{"formula": "Ti2Sn", "sg": "P63/mmc", "case": "Au substituting for Sn, 1 in 12", "xc": "r²SCAN", "near-Fermi-level density of states (DOS, window half-width ≈ 0.4 eV) [states/eV per atom]": 0.877}
{"formula": "TiRu3Al2", "sg": "P4/mmm", "case": "neutral Ru vacancy (next to 8 Al), 24-atom cell", "xc": "r2SCAN+D3(BJ)+SOC", "remark": "doubtful", "near-Fermi-level density of states (DOS, window half-width ≈ 0.4 eV) [states/eV per atom]": 0.540}
{"formula": "NbZn3Zr4", "sg": "P4/mmm, tetragonal", "case": "vanadium-for-Nb substitution, site fraction 1/4", "xc": "GGA-PBEsol", "near-Fermi-level density of states (DOS, window half-width ≈ 0.4 eV) [states/eV per atom]": 0.856, "DOS spin polarization near E_F [%]": -3.07, "net spin magnetisation per cell [Bohr magnetons]": 0.898, "highest spin magnetic moment among all atomic sites [Bohr magnetons]": 1.152}
{"formula": "CrFeTa2", "sg": "Fm-3m, cubic", "case": "neutral Ta vacancy, 32-atom simulation cell", "xc": "r²SCAN", "near-Fermi-level density of states (DOS, window half-width ≈ 0.4 eV) [states/eV per atom]": 0.868, "DOS spin polarization near E_F [%]": -21.22, "highest spin magnetic moment among all atomic sites [Bohr magnetons]": 2.393}
{"formula": "La8Sb5Si", "sg": "I-4, tetragonal", "case": "neutral La interstitial, 28-atom simulation cell", "xc": "TM", "near-Fermi-level density of states (DOS, window half-width ≈ 0.4 eV) [states/eV per atom]": 0.864}
{"formula": "Ti3Se4", "sg": "P63/m", "case": "N substituting for Se (6-fold site), 12.5% N", "xc": "OFR2", "near-Fermi-level density of states (DOS, window half-width ≈ 0.4 eV) [states/eV per atom]": 0.649}
{"formula": "Nb3S4", "sg": "P63/m, hexagonal", "xc": "HSE12", "near-Fermi-level density of states (DOS, window half-width ≈ 0.4 eV) [states/eV per atom]": 0.269}
{"formula": "Sc4IrPt2Zn", "sg": "R-3m", "case": "neutral Pt-on-Ir antisite, 32-atom cell", "xc": "EV93", "near-Fermi-level density of states (DOS, window half-width ≈ 0.4 eV) [states/eV per atom]": 0.606}
{"formula": "Sc2Pd12BiSb", "sg": "I4/mmm", "xc": "r²SCAN", "near-Fermi-level density of states (DOS, window half-width ≈ 0.4 eV) [states/eV per atom]": 0.393, "formation energy referenced to the P4/mmm phases of ScPd6Sb and ScPd6Bi [meV/atom]": 0.488}
{"formula": "PdTa8", "sg": "I4/mmm, tetragonal", "xc": "r²SCAN", "near-Fermi-level density of states (DOS, window half-width ≈ 0.4 eV) [states/eV per atom]": 0.815}
{"formula": "Ta6WZr", "sg": "Pm-3, cubic", "xc": "r²SCAN", "near-Fermi-level density of states (DOS, window half-width ≈ 0.4 eV) [states/eV per atom]": 0.975}
{"formula": "Mn2Zn5Ga", "sg": "Pbam", "xc": "HSE06", "near-Fermi-level density of states (DOS, window half-width ≈ 0.4 eV) [states/eV per atom]": 0.320, "DOS spin polarization near E_F [%]": -32.35, "highest spin magnetic moment among all atomic sites [Bohr magnetons]": 3.925}
{"formula": "Fe2SnU2", "sg": "P4/mbm, tetragonal", "xc": "r2SCAN+SOC", "remark": "doubtful: the average over energy may be far from the value at the Fermi level itself, and can even change the other way", "near-Fermi-level density of states (DOS, window half-width ≈ 0.4 eV) [states/eV per atom]": 1.357}
{"formula": "Rh2CuAl", "sg": "Fm-3m", "xc": "r²SCAN", "near-Fermi-level density of states (DOS, window half-width ≈ 0.4 eV) [states/eV per atom]": 0.911}
{"formula": "alpha-molybdenum diboride", "case": "Lu-for-Mo substitution, doped with 5.56% lutetium", "xc": "MS0", "near-Fermi-level density of states (DOS, window half-width ≈ 0.4 eV) [states/eV per atom]": 0.461}
{"formula": "C2N5Zr7", "sg": "P-1, triclinic", "xc": "r2SCAN+SOC", "near-Fermi-level density of states (DOS, window half-width ≈ 0.4 eV) [states/eV per atom]": 0.287}